compound & space group & case & measured & functional & result \\
\hline
manganese tantalum oxide (MnTaO4) & #109 & neutral tantalum-site vacancy, Ta-rich growth conditions & - & r2SCAN & E_f 10.77 eV \\
magnesium iridium oxide (Mg2IrO4) & #20 & - & - & r2SCAN & bulk modulus B 164 GPa \\
yttrium zirconium nitride (Y3ZrN4) & #166 & - & - & r²SCAN+rVV10 & volume 13.8 A^3/atom \\
HfPdCu & I4mm & - & - & r2SCAN & volume 15.9 A^3/atom \\
strontium rhodium tantalum oxide (Sr2RhTaO6) & #87 & - & - & G0W0 with the Bethe-Salpeter equation (from r²SCAN) & calculated G0W0+BSE optical gap 2.50 eV; lowest zero-momentum exciton energy E_X (G0W0/BSE) 2.52 eV; calculated electron–hole binding energy counted in the optical gap E_opt 0.53 eV \\
SbTeS5 & #1 & - & - & r²SCAN+rVV10 & G 5 GPa; Young's modulus 14 GPa \\
alpha-Bi2O3 & P21/c & - & formation enthalpy -573.9 kJ/mol, or -1.19 eV/atom & HSE06+D3 & ΔH_f -1.18 eV atom⁻¹ \\
La4Mg3Sn intermetallic & #166 & (10-14) surface plane & - & r²SCAN+rVV10 & γ_surf 1.06 J m-2 \\
hafnium technetium oxide (Hf7TcO16) & #225 & - & - & r²SCAN0 & theoretical density 10.57 g cm⁻³; energy above the convex hull of competing phases 131 meV atom⁻¹ \\
CsCl-type LiAg & Pm-3m & (110) surface & - & r2SCAN & γ_surf 0.70 J m-2 \\
La6MgSi2 & Immm & - & - & r2SCAN & mean formation energy of a set of vacancies 0.92 eV \\
AuCu3-type PrSn3 & - & (110) surface plane & - & LDA & work function φ 4.17 eV \\